Calculated properties

Calculations on an O atom (bonded to 1 In, 1 Ga and 1 Zn; 2.95 Å from the defect) at an O vacancy holding two H (charge 0; as two H on metals; the missing O was bonded to 2 In, 1 Ga and 1 Zn; nearest metals In at 2.0 Å, Ga at 2.3 Å, In at 2.5 Å, Zn at 2.5 Å and Zn at 3.4 Å) in reduced-density amorphous InGaZnO4 (ρ = 4.75 g cm⁻³) with LAK on r2SCAN geometries (remark: such values missed their lab check; a learned potential made the glass) yield an electric quadrupole coupling constant C_Q of the O-17 nucleus of 4.64 MHz.